Simulation summary

ScZr3N4 (space group Pm-3m), spin-orbit: if heavy; DFT-r2SCAN; phonon-limited resistivity at 300 K along the best direction in r2SCAN, with any correction for spin-orbit coupling: 12.72 μΩ cm; ratio of the highest to the lowest resistivity by direction in r2SCAN, with any correction for spin-orbit coupling: 1.00; phonon-limited resistivity at 77 K by Ziman's formula: 0.96 μΩ cm; rise of the phonon-limited resistivity with temperature at 300 K in r2SCAN, with any correction for spin-orbit coupling: 0.446 % per K; Drude lifetime of the electrons at 300 K in r2SCAN, with any correction for spin-orbit coupling: 6.5 fs; plasma energy in r2SCAN, with any correction for spin-orbit coupling: 7.72 eV
Ba3MgAu3 (space group C2/m); DFT-r2SCAN; bulk modulus: 30 GPa
Sc(C2H3O3N2)(OH)F (space group P2_1); DFT-HSE06; static dielectric constant: 6.2
NaBe2AlO4 (space group R-3m); DFT-HSE06; computed least direct gap: 7.52 eV
ScIrSe3 (space group Pna2_1); r2SCAN+rVV10; magnetic moment: 0.00 μB per atom
Ca2ScIn2GaO8 (space group P2_1/m); DFT-HSE06; computed least direct gap: 4.56 eV; density: 5.58 g/cm³
Sr2Bi2O7 (space group Imma); DFT-r2SCAN; density: 7.03 g/cm³; energy above competing phases: -58 meV/atom; cohesive energy: 4.42 eV/atom
La4NiTe4 (space group P-43m); DFT-r2SCAN; width of the hyperbolic range of photon energy: 0.00 eV; chroma C*: 10; lightness L*: 62; redness a*: -5; yellowness b*: 8; least plasma energy over polarisations: 3.82 eV
Ag2PtO2 (space group Immm); HSE06+D3; volume: 13.5 Å³ per atom
ZnCoO2 (space group Pmc2_1); r2SCAN+U; formation energy: -1.47 eV per atom
GaCrO3(11-20) (space group R3c); DFT-r2SCAN; surface energy: 1.93 J/m²
MgBe2Se3 (space group Cc); r2SCAN+rVV10; volume: 19.7 Å³ per atom
Fe4B6O13 (space group I-42m); DFT-HSE06; magnetic moment: 0.00 μB per atom
Au5Si3 (space group Pnc2); DFT-r2SCAN; formation energy: 0.02 eV per atom
Ga2Te5 (space group Pnnm); AMSET without the carriers' screening of phonons (r2SCAN's bands fitted to HSE06's, with spin-orbit coupling); mobility of holes at 600 K by AMSET: 7 cm²/(V s); peak power factor with holes at 600 K by AMSET: 8.9 μW/(cm K²); Seebeck coefficient with 10¹⁹ holes per cm³ at 600 K by AMSET: 446 μV/K; peak figure of merit with holes at 600 K for an assumed lattice: 0.40; mobility of holes at 600 K by AMSET along the second-best axis: 7 cm²/(V s); rate at which polar phonons scatter holes in the pure crystal at 600 K: 221.7 per ps
Sc2Sn3TeO12 (space group Cmmm); DFT-r2SCAN; density: 5.90 g/cm³; energy above competing phases: 24 meV/atom; cohesive energy: 5.27 eV/atom
PF3·2HF (space group P1); the Bethe-Salpeter equation for an X-ray absorption spectrum (on r2SCAN's bands); cross-section at the first peak of the P K edge by the Bethe-Salpeter equation: 1.24 Mb
MgIrIn (space group P4_2/mmc); DFT-r2SCAN; formation energy: -0.41 eV per atom
ordered LiZnIn0.5Ga0.5P2 (space group P3m1); DFT-HSE06; volume: 18.3 Å³ per atom
BiZnAlSe4 (space group P4/nnc), (210) surface; r2SCAN+rVV10 (remark: may be polar); surface energy: 0.47 J/m²
Ho3Tm2S6 (space group C2/m); DFT-r2SCAN (remark: 4f moments left out); magnetic moment: 0.00 μB per atom
TiVO3 (space group R3c); r2SCAN+U; lowest optical vibration at Γ: 214 cm⁻¹
B3O2F5 (space group P2_1); DFT-r2SCAN; volume: 11.5 Å³ per atom
CaGdTiTaO7 (space group Imma); DFT-r2SCAN; formation energy: -3.46 eV per atom